compound & symmetry & system & functional & result \\
\hline
monoclinic CsNaPdO₂ & C2/m & - & PBEsol+DMFT & maximum long-time d-shell magnetic moment in the paramagnetic phase 0.025 μB; max. d-shell μ_inst 0.821 μB \\
MnAgZnIn & P4mm & - & PBEsol+DMFT & maximum long-time d-shell magnetic moment in the paramagnetic phase 3.314 μB; max. d-shell μ_inst 3.483 μB \\
tetragonal MnMoCo₂ & P4/mmm & - & PBEsol+DMFT & maximum long-time d-shell magnetic moment in the paramagnetic phase 0.991 μB; max. d-shell μ_inst 2.197 μB; QP mass enhancement 1.982 \\
orthorhombic ordered RhCd₀.₅Hg₁.₅ & Cmmm & - & PBEsol+DMFT & maximum long-time d-shell magnetic moment in the paramagnetic phase 0.053 μB; max. d-shell μ_inst 1.065 μB; QP mass enhancement 1.138 \\
tetragonal WRu₂Ni & P4/mmm & +1% [001] uniaxial strain & PBEsol+DMFT & maximum long-time d-shell magnetic moment in the paramagnetic phase 0.113 μB; max. d-shell μ_inst 1.530 μB; QP mass enhancement 1.217 \\
tetragonal TiVC & P4/nmm & constrained to the TiVN lattice & PBEsol+DMFT & maximum long-time d-shell magnetic moment in the paramagnetic phase 0.329 μB; max. d-shell μ_inst 1.868 μB; QP mass enhancement 1.333 \\
rhombohedral Nb₂Co₃Cu & R3̄m & - & PBEsol+DMFT & maximum long-time d-shell magnetic moment in the paramagnetic phase 0.281 μB; max. d-shell μ_inst 1.763 μB; QP mass enhancement 1.406 \\
hexagonal TiGaB & P6̄m2 & - & PBEsol+DMFT & maximum long-time d-shell magnetic moment in the paramagnetic phase 0.058 μB; max. d-shell μ_inst 1.606 μB; QP mass enhancement 1.137 \\
tetragonal Ti₄RhAu & P4/mmm & - & PBEsol+DMFT & maximum long-time d-shell magnetic moment in the paramagnetic phase 0.094 μB; max. d-shell μ_inst 1.661 μB; QP mass enhancement 1.154 \\
Ti8Mo2NiPt & I4/mmm & - & PBEsol+DMFT & maximum long-time d-shell magnetic moment in the paramagnetic phase 0.183 μB; max. d-shell μ_inst 1.756 μB; QP mass enhancement 1.186 \\
ZrTiSi & I4/mmm & - & PBEsol+DMFT & maximum long-time d-shell magnetic moment in the paramagnetic phase 0.301 μB; max. d-shell μ_inst 1.659 μB; QP mass enhancement 1.232 \\
rhombohedral Y₂Ru₃Pt & R3̄m & - & PBEsol+DMFT & maximum long-time d-shell magnetic moment in the paramagnetic phase 0.159 μB; max. d-shell μ_inst 1.557 μB; QP mass enhancement 1.213 \\
trigonal ZrNb₂MoS₈ & P3m1 & - & PBEsol+DMFT & maximum long-time d-shell magnetic moment in the paramagnetic phase 0.271 μB; max. d-shell μ_inst 1.757 μB; QP mass enhancement 1.178 \\
D019 Ti₃Sn & - & - & PBEsol+DMFT & maximum long-time d-shell magnetic moment in the paramagnetic phase 0.247 μB; max. d-shell μ_inst 1.692 μB; QP mass enhancement 1.293 \\
Zr2Ti2PbP & I4mm & - & PBEsol+DMFT & maximum long-time d-shell magnetic moment in the paramagnetic phase 0.282 μB; max. d-shell μ_inst 1.668 μB; QP mass enhancement 1.232 \\
tetragonal BaLaCuS₄ & I4mm & - & PBEsol+DMFT & maximum long-time d-shell magnetic moment in the paramagnetic phase 0.006 μB; max. d-shell μ_inst 0.339 μB; QP mass enhancement 1.001 \\
hexagonal WFe₅ & P6̄2m & - & PBEsol+DMFT & maximum long-time d-shell magnetic moment in the paramagnetic phase 0.410 μB; max. d-shell μ_inst 1.839 μB; QP mass enhancement 1.512 \\
LaNi & P21/m & - & PBEsol+DMFT & maximum long-time d-shell magnetic moment in the paramagnetic phase 0.041 μB; max. d-shell μ_inst 1.008 μB; QP mass enhancement 1.133 \\
cubic RuGaGe & F4̄3m & - & PBEsol+DMFT & maximum long-time d-shell magnetic moment in the paramagnetic phase 0.071 μB; max. d-shell μ_inst 1.423 μB; QP mass enhancement 1.098 \\
MnFe5 & F-43m & at 5 GPa & PBEsol+DMFT & maximum long-time d-shell magnetic moment in the paramagnetic phase 3.367 μB; max. d-shell μ_inst 3.583 μB \\
Nb2CdCl6 & C2/m & - & PBEsol+DMFT & maximum long-time d-shell magnetic moment in the paramagnetic phase 0.094 μB; max. d-shell μ_inst 1.614 μB; QP mass enhancement 1.099 \\
monoclinic Pd₃Ag₂Sn & P2/m & - & PBEsol+DMFT & maximum long-time d-shell magnetic moment in the paramagnetic phase 0.010 μB; max. d-shell μ_inst 0.644 μB; QP mass enhancement 1.015 \\
monoclinic Li₅CuO₄ & C2/m & under biaxial strain of -1.5% in the (100) plane & PBEsol+DMFT & maximum long-time d-shell magnetic moment in the paramagnetic phase 0.002 μB; max. d-shell μ_inst 0.816 μB \\
D022 NbAl3 & I4/mmm & -1.6% biaxial strain in the (110) plane & PBEsol+DMFT & maximum long-time d-shell magnetic moment in the paramagnetic phase 0.051 μB; max. d-shell μ_inst 1.695 μB; QP mass enhancement 1.081 \\